Computed values

Within DFT-r2SCAN, NdAsO3 in Pnma is found to have an electronic permittivity of 4.06, a lowest optical vibration at Γ of -45 cm⁻¹ and a highest vibration at Γ, with the longitudinal shift of 757 cm⁻¹.

Within DFT-r2SCAN, the (01-12) surface of YTh2N2 in P-3m1 is found to have a surface energy of 0.95 J/m2.

Sr2CaF6 in P-3m1 was studied in r²SCAN+rVV10, where its bulk modulus equals 81 GPa.

Pb2GaTaO6 in R3 was studied in DFT-HSE06, where its calculated least direct gap equals 4.01 eV and its calculated band gap with spin-orbit coupling equals 3.66 eV.

copper aluminum sulfide in P3m1 was studied in r²SCAN+rVV10, where its shear modulus equals 40 GPa and its Young's modulus equals 107 GPa.

dizirconium carbide in P-3m1 was studied in RPA on RPBE's orbitals, for r²SCAN+rVV10's lowest face, where its surface energy by the RPA equals 1.48 J/m².

NiFeZr8Ru7Te8 in F-43m was studied in r²SCAN+rVV10, harmonic, where its lowest optical phonon at Γ (negative if imaginary) by r2SCAN equals -102 cm⁻¹, its highest phonon at Γ without the LO shift by r2SCAN equals 236 cm⁻¹, its lowest phonon among the waves that double the cell (negative if imaginary) by r2SCAN equals -102 cm⁻¹, its most imaginary phonon (negative, or 0 if there is none) by r2SCAN equals -102 cm⁻¹ and its top of the phonon spectrum by r2SCAN equals 270 cm⁻¹.

Within DFT-r2SCAN, Nd3SiN3 in P21/m is found to have an energy of formation of -1.35 eV/atom.

Within DFT-r2SCAN, Ba3SrCu8Te8 in Pm is found to have a calculated band gap of 0.87 eV.

Nb2WC3 in P-62m was studied in DFT-r2SCAN (remark: the magnetic order is undecided), where its net moment equals 0.10 μB/atom.

The H interstitial in Cd3Sn2TeI4Br4 in P-3m1 was studied in the study of a defect (r²SCAN+rVV10, against HSE06's band edges), where its defect's formation energy in mid-gap, under the growth that favours it equals 1.34 eV.

Within HSE06, as a correction to r²SCAN+rVV10, the (0001) surface of Bi2Mn(TeO6)(SeO4)2 in P-31c is found to have an ionisation energy by HSE06 of 10.31 eV and an electron affinity by HSE06 at the most stable face of 7.22 eV.

ordered In0.25Al0.75Sb in Pmc21 was studied in DFT-r2SCAN, where its bulk modulus equals 52 GPa.

Within DFT-r2SCAN, the (10-10) surface of NiSn4 in P3121 (no spin) is found to have a work function of 4.26 eV.

Cs12Pd5C10 in R-3 was studied in DFT-r2SCAN, where its bulk modulus equals 32 GPa.

Within r²SCAN+rVV10, MgZnBe2Se4 in I-4 is found to have a density of 4.32 g/cm³, an energy above competing phases of 37 meV/atom and a cohesive energy of 3.77 eV/atom.